Calculated properties

1. Ti2N (space group R-3m, no. 166), on the lattice of Mo2N: r2SCAN in-plane ρλ product 8.996 10⁻¹⁶ Ω m², ρ0λ along c 6.986 10⁻¹⁶ Ω m²
2. PbCdTl2Br6 (space group R3, no. 146): PBEsol effective mass of electrons 0.41 m0
3. GaCu5 (space group Cmmm, no. 65), +2% biaxial strain in the (001) plane, other dimensions held: PET-OMat-S (machine-learned potential) minimum optical phonon frequency ω_min at the Γ point (imaginary modes negative) 117.1 cm⁻¹
4. PdBaSe2O6 (space group C2/c, no. 15): AM05 ΔEf -1.24 eV per atom